Task: estimate the LDA result for the (10-10) surface of hexagonal Sc2In in P63/mmc, No. 194 (12.9-Å-thick slab) (remark: doubtful: it includes the strain energy of another functional's geometry).
Answer: E_surf 1.5 J/m2

Q: What does GGA-PBEsol give for the (110) surface of tetragonal ScYN2 in P4/mmm, No. 123 (11.7-Å-thick slab)?
A: The E_surf is 1.0 J/m2.

Q: What does PET-OMAD-S (machine-learned potential) give for the (010) surface of orthorhombic PtSi in Pnma (7.2 Å film)?
A: The E_surf is 1.7 J/m2.

Task: estimate the PW91 result for the (101) surface of LaRu2P2 in I4/mmm (3.8 Å film) (remark: doubtful: it includes the strain energy of another functional's geometry).
Answer: E_surf 1.5 J/m2

Q: What does GGA-PBEsol give for the (100) surface of monoclinic TiNbGe2Si2 in C2, No. 5 (8.5-Å-thick slab)?
A: The E_surf is 1.9 J/m2.

Q: What does PET-MAD-S 1.6 (machine-learned potential) give for the (100) surface of LaAlTe3 in I-4m2 (6.6 Å film)?
A: The E_surf is 0.6 J/m2.

Q: What does PET-OMAD-S (machine-learned potential) give for the (001) surface of orthorhombic HfNbN2 in Pmmn, No. 59 (10.5-Å-thick slab)?
A: The E_surf is 2.0 J/m2.

Task: estimate the r²SCAN result for the (11-20) surface of L11 NiCu in R-3m (3.7 Å film) (remark: doubtful: it includes the strain energy of another functional's geometry).
Answer: E_surf 2.1 J/m2